When a (100)-oriented surface of monoclinic Ca<sub>2</sub>TeO<sub>5</sub> (space group C2/c) (terminated by Ca over 2 O, from the bulk band edges) is calculated with r²SCAN, the E<sub>vac</sub> − E<sub>VBM</sub> is 4.38 eV. When a (100)-oriented surface of orthorhombic ordered Cd<sub>0.75</sub>Zn<sub>0.25</sub>O (space group Pmn2<sub>1</sub>) (terminated by O over 2 Cd, from the bulk band edges) is calculated with HSE, the E<sub>vac</sub> − E<sub>VBM</sub> is 6.31 eV. When a (010)-oriented surface of monoclinic SmMoO<sub>4</sub>F (space group P2<sub>1</sub>/c) (terminated by O over O, from the bulk band edges) is calculated with r²SCAN (remark: 4f levels left out), the E<sub>vac</sub> − E<sub>VBM</sub> is 9.11 eV. When a (100)-oriented surface of cubic Ba<sub>2</sub>MgMoO<sub>6</sub> (space group Fm-3m) (terminated by O over 2 Ba, from the bulk band edges) is calculated with r²SCAN, the E<sub>vac</sub> − E<sub>VBM</sub> is 4.22 eV. When a (10-12)-oriented surface of hexagonal BaGa(BO<sub>3</sub>)F<sub>2</sub> (space group P6<sub>3</sub>/m) (terminated by F (out of OF) over O (out of OF) and F, from the bulk band edges) is calculated with r²SCAN, the E<sub>vac</sub> − E<sub>VBM</sub> is 8.09 eV. We ran r²SCAN on a (010)-oriented surface of orthorhombic BiCuPdS<sub>3</sub> (space group P2<sub>1</sub>2<sub>1</sub>2<sub>1</sub>) (terminated by BiCuPdS<sub>3</sub> over BiCuPdS<sub>3</sub>, pattern: 2 of 2 that end so, from the bulk band edges) and found that its E<sub>vac</sub> − E<sub>VBM</sub> is 5.35 eV. When the (100) surface of zircon-type ScAsO4 (space group I41/amd) (ending in O over ScAsO2, from the bulk band edges) is calculated with HSE, the E<sub>vac</sub> − E<sub>VBM</sub> is 9.26 eV. When a (210)-oriented surface of NaCl-type barium selenide (terminated by a half-occupied layer of BaSe over BaSe, from the bulk band edges) is calculated with HSE, the E<sub>vac</sub> − E<sub>VBM</sub> is 4.88 eV. When BaSe (cubic, Fm-3m) is measured, the ionisation energy is 4.7 eV (298 K, photoelectric threshold). We ran HSE on a (10-10)-oriented surface of hexagonal lanthanum indate (space group P6<sub>3</sub>cm) (terminated by O over LaInO, O and LaInO<sub>3</sub>, from the bulk band edges) and found that its E<sub>vac</sub> − E<sub>VBM</sub> is 6.08 eV. When a (310)-oriented surface of orthorhombic AgNbO(SeO<sub>3</sub>)<sub>2</sub> (space group Cmcm) (terminated by OSe (out of O<sub>2</sub>Se) over 2 O, a half-occupied layer of Ag, Se, 2 O, O (out of O<sub>2</sub>Se) and Nb<sub>2</sub>O<sub>2</sub>, from the bulk band edges) is calculated with r2SCAN+rVV10, the E<sub>vac</sub> − E<sub>VBM</sub> is 5.45 eV. When a (001)-oriented surface of monoclinic Sr<sub>2</sub>ZnSbN (space group P2<sub>1</sub>/m) (terminated by Sr over Sb, from the bulk band edges) is calculated with HSE, the E<sub>vac</sub> − E<sub>VBM</sub> is 2.67 eV. We ran r²SCAN on a (010)-oriented surface of monoclinic BaBOF<sub>3</sub> (space group P2<sub>1</sub>/c) (terminated by F over B, from the bulk band edges) and found that its E<sub>vac</sub> − E<sub>VBM</sub> is 10.11 eV. We ran r²SCAN on the (101) surface of Cs2Li2GeO4 (space group P-1) (ending in Li over 2 Cs, from the bulk band edges) and found that its E<sub>vac</sub> − E<sub>VBM</sub> is 3.71 eV. When a (011)-oriented surface of triclinic SrCuO<sub>2</sub>(O<sub>2</sub>) (space group P-1) (terminated by O over SrO, from the bulk band edges) is calculated with r²SCAN, the E<sub>vac</sub> − E<sub>VBM</sub> is 5.48 eV. We ran HSE on a (111)-oriented surface of cubic zirconium oxysulfide (space group P2<sub>1</sub>3) (terminated by 3 S over 3 Zr, from the bulk band edges) and found that its E<sub>vac</sub> − E<sub>VBM</sub> is 7.54 eV. When a (211)-oriented surface of tetragonal LuCu<sub>2</sub>O<sub>4</sub> (space group I4<sub>1</sub>/a) (terminated by O over LuO<sub>2</sub>, from the bulk band edges) is calculated with HSE, the E<sub>vac</sub> − E<sub>VBM</sub> is 6.60 eV. We ran r²SCAN on a (100)-oriented surface of orthorhombic AgPtAsS<sub>2</sub> (space group Cmc2<sub>1</sub>) (terminated by AgPtAsS<sub>2</sub> over AgPtAsS<sub>2</sub>, from the bulk band edges) and found that its E<sub>vac</sub> − E<sub>VBM</sub> is 5.53 eV. We ran r²SCAN on a (001)-oriented surface of tetragonal BaSm<sub>2</sub>PtO<sub>5</sub> (space group P4/mbm) (terminated by a half-occupied layer of O over BaPt, from the bulk band edges) (remark: 4f levels left out) and found that its E<sub>vac</sub> − E<sub>VBM</sub> is 4.61 eV. When a (001)-oriented surface of orthorhombic CaLaCuSe<sub>2</sub>S (space group Cmcm) (terminated by a half-occupied layer of CaCuS over Se, from the bulk band edges) is calculated with r²SCAN, the E<sub>vac</sub> − E<sub>VBM</sub> is 5.37 eV. When the (010) surface of Mg3Nb2O8 (space group Cmce) (ending in half a plane of MgO2 over 2 O, from the bulk band edges) is calculated with HSE, the E<sub>vac</sub> − E<sub>VBM</sub> is 8.50 eV. When a (11-20)-oriented surface of rhombohedral rubidium iodate (space group R3m) (terminated by O over RbIO, from the bulk band edges) is calculated with HSE, the E<sub>vac</sub> − E<sub>VBM</sub> is 6.68 eV. We ran HSE on the (100) surface of GaAl4P5 (space group Imm2) (ending in GaAl4P5 over GaAl4P5, from the bulk band edges) and found that its E<sub>vac</sub> − E<sub>VBM</sub> is 6.11 eV. When a (001)-oriented surface of orthorhombic LiCaSb (space group Pnma) (terminated by Ca over Sb, from the bulk band edges) is calculated with HSE, the E<sub>vac</sub> − E<sub>VBM</sub> is 2.68 eV. When a (011)-oriented surface of triclinic Sr<sub>2</sub>Cr<sub>3</sub>O<sub>8</sub> (space group P-1) (terminated by O over O and SrCr, from the bulk band edges) is calculated with r2SCAN+U, the E<sub>vac</sub> − E<sub>VBM</sub> is 4.64 eV.